DFT results

| compound | symmetry | system | theory | remark | result |
|---|---|---|---|---|---|
| beta-Ni₄Mo | - | (001) in-plane biaxial strain of +3% | SevenNet-0 (machine-learned potential) | - | strain energy per atom 7.455 meV/atom; mean biaxial stress (tension positive) 3.122 GPa |
| magnesium zinc oxide Mg₅ZnO₆ | #164 | (0001) in-plane biaxial strain of +0.75% | r2SCAN | - | strain energy per atom 1.171 meV/atom; mean biaxial stress (tension positive) 2.970 GPa |
| ordered Cd₀.₄Zn₀.₆S₀.₄Se₀.₆ | #44 | (001) in-plane biaxial strain of +0.5% | r2SCAN+D4 | - | strain energy per atom 0.238 meV/atom; mean biaxial stress (tension positive) 0.325 GPa |
| chalcopyrite GaCuTe₂ | - | under uniaxial strain of +0.75% in the [001] direction | MACE-MPA-0 (machine-learned potential) | - | strain energy per atom 0.199 meV/atom; uniaxial stress (tension positive) 0.295 GPa |
| KInCl3 | R3 | +0.5% biaxial strain in the (0001) plane | PBEsol | - | strain energy per atom 0.113 meV/atom; mean biaxial stress (tension positive) 0.115 GPa |
| potassium copper chloride KCuCl₂ | #122 | biaxially strained by +1.5% in the (001) plane, cell otherwise fixed | PBEsol | - | strain energy per atom 2.502 meV/atom; mean biaxial stress (tension positive) 1.090 GPa |
| zinc beryllium selenide ZnBeSe₂ | #122 | under +4.5% shear between [110] and [001] | r2SCAN+D3(BJ) | - | strain energy per atom 6.763 meV/atom; stress in shear 2.477 GPa |
| tetragonal HfSrO₃ | - | biaxially strained by +1.5% in the (110) plane, cell otherwise fixed | optB88-vdW | - | strain energy per atom 7.792 meV/atom; mean biaxial stress (tension positive) 5.848 GPa |
| Al4As3Sb | Pmm2 | -0.5% biaxial strain in the (001) plane | PBEsol | - | strain energy per atom 0.404 meV/atom; mean biaxial stress (tension positive) -0.503 GPa |
| ordered Mg₀.₇₅Zn₀.₂₅O | #156 | under uniaxial strain of +1% in the [0001] direction | r2SCAN | - | strain energy per atom 0.593 meV/atom; uniaxial stress (tension positive) 1.750 GPa |
| cubic HgTe | #216 | under uniaxial strain of -1.5% in the [110] direction | B3PW91 | doubtful: the reference from which the result counts may be unsound | strain energy per atom -0.091 meV/atom |
| Al₂BPAs₂ | #156 | (0001) in-plane biaxial strain of -1% | r2SCAN | - | strain energy per atom 2.225 meV/atom; mean biaxial stress (tension positive) -1.869 GPa |